Crystal, Symmetry, Method, Volume [Å³ per atom]
Sn3Ge3Cl16, #1, r2SCAN+rVV10, 26